Compound	Space group	Theory	Remark	Result
cubic Li2Se(111) on a tetragonal HfO2(101) substrate	-	r2SCAN+rVV10 with HSE06 band edges	-	Ev(film) - Ev(substrate) 2.51 eV; Ec(film) - Ec(substrate) -0.113 eV
TiMo3(121) surface	Immm	r²SCAN	-	work function Φ 3.9 eV
cubic GaAs(110) on a pyroxene-type BiGaO3(001) substrate	-	r2SCAN+rVV10	-	W_sep 1.03 J m⁻²; d_min (film–substrate) 1.92 Å; interface dipole Δ 0.231 eV
Yb/SiGe(110) interface	-	r2SCAN with HSE06 band edges	-	n-type Schottky barrier 0.688 eV; p-type Schottky barrier 0.346 eV
Mo0.5W0.5Te2 on GaTe	-	r2SCAN+rVV10 with HSE06 band edges	this method failed a lab check: barrier for holes	Ev(bottom layer) - Ev(top layer) -0.733 eV
cubic LaS(100) on a cubic CaSe(100) substrate	-	r2SCAN+rVV10	this method failed a lab check: work of separation	W_sep 1.31 J m⁻²
rhombohedral Ni3S2(10-11) on an anti-Ruddlesden-Popper Ca4P2O(001) substrate	-	r2SCAN+rVV10	-	d_min (film–substrate) 2.22 Å; interface dipole Δ 1.48 eV
InGaAl2O6	C2/c	r²SCAN	-	net magnetization 0.0 Bohr magnetons per atom